Simulation summary

a single Al adatom on Co(0001) under 1.5% of biaxial tension by RPBE => shortest distance to an Co atom at the transition state of the lowest-barrier hop 2.35 Å, vertical distance above the clean surface's outermost atom at the saddle of the minimum-barrier hop 1.89 Å, QTAIM (Bader) charge at the saddle point of the lowest-barrier hop 0.80 e, absolute Hirshfeld spin moment of the adatom at the saddle point of the easiest hop 0.00 μ_B
Si in Fd$\bar{3}$m, (111) cleavage with Ge replacing Si atoms at the fracture plane, 3.9 Ge per nm² or 1 per 2 primitive cells of the plane, neutral cell, cut between atomic planes 2.36 Å apart by r2SCAN (remark: on a k-mesh that may miss the band edges) => theoretical bandgap at a rigid opening displacement of 0.25 Å 0.80 eV, theoretical bandgap at a rigid opening displacement of 0.45 Å 0.73 eV, theoretical bandgap at a rigid opening displacement of 0.6 Å 0.65 eV, theoretical bandgap at a rigid opening displacement of 0.65 Å 0.62 eV, theoretical bandgap at a rigid opening displacement of 0.9 Å 0.44 eV, theoretical bandgap at a rigid opening displacement of 1.4 Å 0.13 eV